[r2SCAN+rVV10] germanium (100)-(2×1) with a single hydrogen on each dimer atom, etch step (*Ge)2GeBr2 + Br(g) → (*Ge)GeBr3 + *Ge• (Br• breaking the Ge-Ge back bond; once the site has reacted with 1 HBr), 1.28 nm² slab cell (remark: the path was followed in a higher electronic state): length of the new Ge-Br bond in the product = 2.34 Å
[r2SCAN+rVV10] bare GeO2 rutile (110), etch step *Ge + *OH + HBr(g) → *Ge-Br + H2O(g) (HBr turning OH into H2O; once the site has reacted with 1 HBr), A_cell = 1.07 nm² (remark: sensitive to the slab's thickness): length of the new Ge-Br bond in the product = 2.35 Å